Calculated properties

| compound | space group | case | functional | result |
|---|---|---|---|---|
| LaIn2Sn | P4/mmm | Sr substituting for La, 1 in 8 | r2SCAN+SOC | density of states within about 0.4 eV of the Fermi energy 0.479 states/eV per atom |
| GeIrV6 | Pm-3, no. 200 | - | r2SCAN+SOC | density of states within about 0.4 eV of the Fermi energy 0.937 states/eV per atom |
| ZrGa2-type Al2Ti | - | Si-on-Al substitution (site 1 of 3), substitution level 1/24 | DFT-r2SCAN | density of states within about 0.4 eV of the Fermi energy 0.427 states/eV per atom |
| A15 PdV3 | - | Ga-on-Pd substitution, with 12.5% gallium | DFT (LDA) | density of states within about 0.4 eV of the Fermi energy 1.260 states/eV per atom |
| Hf2S3Se3Ta | - | vanadium-on-Ta substitution in a sheet, with 25% vanadium | DFT-HSE06 | density of states within about 0.4 eV of the Fermi energy 0.204 states/eV per atom; spin polarization near the Fermi level -18.55 %; cell spin magnetic moment 2.034 Bohr magnetons; maximum site-projected spin moment 2.289 Bohr magnetons |
| Hf2NTi(010) surface | Immm, no. 71 | film thickness 6.1 Å | DFT-r2SCAN | average nearest-neighbor distance ⟨d_NN⟩ 2.152 Å; film thickness (nucleus to nucleus) 4.419 Å; minimum nearest-neighbour distance 1.941 Å |
| copper aluminate spinel | - | - | sX-LDA | magnetic moment per atom 0.14 μ_B/atom |
| V2Co2Zn | P4/mbm | neutral Zn vacancy, 30-atom cell | DFT-PBEsol | density of states within about 0.4 eV of the Fermi energy 0.867 states/eV per atom |